{"compound": "bare Ru(0001)", "system": "Cl atom (in Cl3Mo; bonded to Mo, and to Ru of the surface; Cl-Mo 2.36 Å, Cl-surface Ru 2.57 Å) of the adsorbed product of the step MoCl4* → MoCl3* + Cl* (earlier: MoCl5 dissociates at its bond to Cl), coverage 0.99 per nm²", "method": "r²SCAN ΔSCF on r²SCAN+rVV10 geometries", "remark": "not checked against measurements; the product may have lower forms", "BE(Cl 2p3/2) + Φ(adsorbate-free surface) − BE(Cl 2p3/2, Cl bonded to H in HCl gas) [eV]": -3.59, "initial-state contribution to the Cl 2p3/2 core-level shift relative to Cl bonded to H in gas-phase HCl, with the work function of the adsorbate-free surface added [eV]": 0.71, "final-state contribution to the Cl 2p3/2 core-level shift relative to Cl bonded to H in gas-phase HCl, with the work function of the adsorbate-free surface added [eV]": -4.30}
{"compound": "α-cristobalite SiO2(101) with 4.9 single silanols per nm²", "system": "Cl atom (in Cl4Ta; bonded to Ta; accepting an H bond from O; one of 3 alike) of the adsorbed product of the step O-H* + TaCl5 → O-TaCl4* + HCl, coverage 0.61 per nm²", "method": "PBEsol ΔSCF on r²SCAN+rVV10 geometries", "remark": "not checked against measurements; the product may have lower forms", "ΔE_B(Cl 2p3/2) vs. the mean for inequivalent Ta-bound Cl in TaCl5(g) [eV]": -1.21}
{"compound": "Al2O3 (amorphous, 7.2 surface F per nm²)", "system": "Cl atom (bonded to Zr, and to Al of the surface) of intact adsorbed ZrCl4, areal coverage of 0.90 per square nanometer", "method": "HSE06 ΔSCF on r²SCAN+rVV10 geometries", "remark": "not checked against measurements; one small patch, and a learned potential made the glass; the surface is metastable, as it has a lower form; a bond of the surface opens", "ΔE_B(Cl 2p3/2) relative to Zr-bonded Cl in ZrCl4 gas [eV]": -0.41}
{"compound": "amorphous HfO2 with 6.7 OH per nm²", "system": "Cl atom (in Cl3Hf; bonded to Hf; one of 2 alike) of the adsorbed product of the step O-H* + HfCl4 → O-HfCl3* + HCl, coverage 0.84 per nm²", "method": "PBEsol ΔSCF on r²SCAN+rVV10 geometries", "remark": "not checked against measurements; one small patch, and a learned potential made the glass; the product may have lower forms", "ΔE_B(Cl 2p3/2) relative to Hf-bonded Cl in HfCl4 gas [eV]": -3.00}
{"compound": "(2×1)-reconstructed Si(100) surface with each dimer atom capped by one H", "system": "Cl atom (bonded to Hf; one of 4 alike) of intact adsorbed HfCl4, areal coverage of 0.85 per square nanometer", "method": "HSE06 ΔSCF on r²SCAN+rVV10 geometries", "remark": "not checked against measurements", "ΔE_B(Cl 2p3/2) relative to Hf-bonded Cl in HfCl4 gas [eV]": -1.76}